DFT results

| crystal | symmetry | case | theory | result |
|---|---|---|---|---|
| TiHfCN | Pmm2, #25 | - | rev-vdW-DF2 | density of states within about 0.4 eV of the Fermi level 0.283 states/eV per atom |
| LaTiPO | P4/nmm, #129 | Se-for-P substitution, substituted fraction x = 1/8 | LDA | density of states within about 0.4 eV of the Fermi level 0.505 states/eV per atom |
| Pb2CdSeTe2 | P3m1, #156 | (11-20) slab, 6.6-Å-thick slab | r²SCAN | ionization potential 5.01 eV |
| RbCdGeAs2 | P-1, #2 | (110) slab, 12.5-Å-thick slab | MGGAC | calculated band gap 1.73 eV |